DFT results

Crystal	Case	Theory	Remark	Overall reaction energy per atom removed [eV]
LiF surface with (100) orientation	reaction Li* + F* + H2(g) → Li vacancy + LiH(g) + HF(g) at a top Li atom (originally bonded to 5 F), 1.18 nm² cell	ωB97M-V//r²SCAN+rVV10	r2SCAN+rVV10 missed its lab check on which materials etch	6.09
α-AlF3(01-12) + 1 AlF3	reaction Al* + 3 F* + 2 Al(CH3)3(g) → 3 AlF(CH3)2(g) at the added Al atom (originally bonded to 5 F), 1.92 nm² cell	HSE06-D3(BJ)//r²SCAN+rVV10	r2SCAN+rVV10 missed its lab check on which materials etch	2.65